Simulation summary

According to RPA@PBEsol//r²SCAN+rVV10, SiMe3Cl adsorbed on hydroxylated monoclinic HfO2(001), with 7.6 bridging OH per nm² (coverage 0.95 per nm², intact) (remark: not checked against measurements; at best metastable, as a reacted form is lower in r2SCAN+rVV10) has a binding energy to the surface (negative if bound) of -0.47 eV.
At the optB88-vdW//rev-vdW-DF2 level, SiCl2 adsorbed on Co/Si-terminated CoSi2(110) (remark: the same calculation in rev-vdW-DF2 missed its lab check) shows a ΔE_ads (negative for stable adsorption) of -2.15 eV and a reaction energy to form it from the gases HCl, SiH4 and H2 of -2.40 eV.
At the r²SCAN+rVV10 level, ClF3 on dried a-SiO2, free OH density 1.4 × 10¹⁴ cm⁻², with strained, exposed Si (coverage 0.69 per nm², intact) (remark: this method missed its lab check; one small patch, and a learned potential made the glass; the surface is metastable, as it has a lower form; at best metastable, as a reacted form is lower in r2SCAN+rVV10) shows a binding energy to the surface (negative if bound) of -0.67 eV.
According to RPBE//rev-vdW-DF2, CH3CH2CH2CH3 adsorbed on the Al/Ni-terminated NiAl(110) surface (remark: the same calculation in rev-vdW-DF2 missed its lab check) has a ΔE_ads (negative for stable adsorption) of 0.19 eV and a ΔE_form (ref. CH4(g) and H2(g)) of 2.58 eV.